Simulation summary

Task: estimate the B3LYP-D4/C-PCM result for the first intermediate in the aqueous cleavage of the Ge-Ge bond of Ge(OH)3-GeH3 (a cluster model of germanium) by water (helped by NH3) (3 further explicit waters, etchant at 1 mol/L, associative path; at this point: adduct).
Answer: d(Ge–Ge) for the bond to the leaving group 2.446 Å

Q: What does B3LYP-D4/C-PCM give for the first transition state in the aqueous oxidation of the Ge-Ge bond of Ge(OH)2-Ge on an edge of a ten-atom cage cut from germanium and capped with H, as on a (100) face (a cluster model of germanium) by peracetic acid (3 further explicit waters, etchant at 1 mol/L, multistep oxidation; at this point: Ge-O forms and 2 H transfers)?
A: The d(Ge–Ge) for the bond to the leaving group is 2.461 Å, the magnitude of the imaginary wavenumber is 753 cm^-1, the length of the forming Ge–O bond is 2.436 Å and the ∠(forming bond, bond to LG) is 79 deg.